{"formula": "Sc4Ni2RuIn", "sg": "R-3m", "xc": "r2SCAN", "density of states at the Fermi energy [per eV per atom]": 0.45}